DFT results

Calculations on a free-standing (100) film of 8 cation layers cut from tetragonal (P42/nmc) Hf0.5Zr0.5O2 (indexed on a 3.6 × 3.6 × 5.2 Å cell, Hf and Zr in alternate planes, with 1 NH3 taken up on each face per 37 Å² cell) with LDA on r²SCAN+rVV10 geometries (remark: not checked against measurements; it may have no barrier to the lower form; only metastable) yield an E<sub>surf</sub> (mean of both faces, relative to the crystal and free NH3 at 0 K) of 0.96 J/m2 and an energy with respect to the bulk monoclinic (P21/c) phase and isolated NH<sub>3</sub> at 0 K of 363.5 meV per cation.